Formula; Symmetry; Case; Theory; Remark; Result
amorphous In-Ga-Zn oxide (In:Ga:Zn = 5:1:6); -; O atom (neighbours Zn at 1.98 Å (which has 5 O), Zn at 2.03 Å (4 O), In at 2.18 Å (6 O), In at 2.25 Å (6 O)), defect-free, quenched sample 7; HSE06 ΔSCF on r²SCAN geometries; "not checked against measurements; a learned potential made the glass"; O 1s core-level binding energy shift relative to the O average in the defect-free film -0.06 eV
monoclinic Al8Mo3; C2/m, monoclinic; N–vacancy defect pair (N_{i}–Vac_{Al}), Al vacancy at the 4i site, nearest neighbor Mo at 2.55 Å, β = 101°; r²SCAN + defect scattering theory; "not checked against measurements; only the initial slope, as a whole at.% may add far less"; "direction-averaged residual resistivity per atomic percent in the dilute limit 153 μΩ cm per at.%; a-axis residual resistivity per atomic percent in the dilute limit 124 μΩ cm per at.%; residual resistivity increase per at.% of defects along [010], dilute limit 204 μΩ cm per at.%; c-axis residual resistivity per atomic percent in the dilute limit 138 μΩ cm per at.%"